We ran DFT-PBEsol on an adatom of vanadium on the D022-ordered Al$_3$V(101) surface terminated by aluminum (bulk-terminated, minimum-surface-energy termination) (remark: the same calculation in r2SCAN missed its lab check on pure metals' adatoms; its lowest form is V on Al's site plus Al adatom; a lower path may exist; uses lower magnetic states in which it wasn't relaxed; this ideal face wouldn't be stable in equilibrium) and found that its energy barrier to migration at right angles to [010] is 2.53 eV, its activation energy for diffusion perpendicular to [010] (formation + migration), stoichiometric crystal at 300 °C is 2.82 eV and its height of the saddle point above the unreconstructed defect for motion across [010] is 1.81 eV. We ran DFT (r2SCAN) on gold hopping between interstitial positions in beta-silicon nitride (path: the lowest for long-range travel along one line, charge -1) (remark: not checked against measurements) and found that its diffusion barrier is 0.22 eV, its migration volume (positive if pressure raises the barrier) is -0.3 Å³, its rate of change of the diffusion barrier with equibiaxial tensile strain in the (001) plane is -9 meV/% and its strain coefficient of the migration energy under uniaxial tension along [100] is -3 meV/%. We ran RPBE on diffusion of the Si vacancy in bulk Pnma NiSi (remark: the same calculation in r2SCAN missed its lab check) and found that its migration barrier E$_m$ is 0.88 eV. We ran DFT-PBEsol on Vac$_{\mathrm{Ta}}$-mediated W$_{\mathrm{Ta}}$ diffusion in body-centered cubic tantalum (path: the lowest for long-range travel) and found that its diffusion barrier is 1.45 eV. We ran DFT-PBEsol on Al on Pt's site paired with one Pt vacancy in PtAl in P213 (remark: the same calculation in r2SCAN missed its lab check on diffusion in compounds) and found that its diffusion barrier is 2.49 eV and its diffusion activation energy Q, E$_f$ + E$_m$, stoichiometric composition at 300 °C is 6.23 eV. When helium hopping between interstitial positions in ordered Hf$_{0.5}$Zr$_{0.5}$O$_2$ in Pc (an ordered alloy, path: the lowest for long-range travel within one plane, charge 0) is calculated with DFT-PBEsol (remark: not checked against measurements), the diffusion barrier is 1.29 eV. When diffusion of the Al vacancy along the Σ5 (310)[001] symmetric tilt grain boundary in CsCl-type RuAl is calculated with DFT (r2SCAN) (remark: not checked against measurements), the energy barrier to migration along [001] is 0.45 eV and the energy barrier to migration along [1$\bar{3}$0] is 2.74 eV. When nickel hopping between interstitial positions in titanium diboride in P6/mmm is calculated with PBEsol on r2SCAN geometries (remark: not checked against measurements), the migration energy in the (001) plane is 0.34 eV and the upper bound on the 3D migration barrier is 1.40 eV.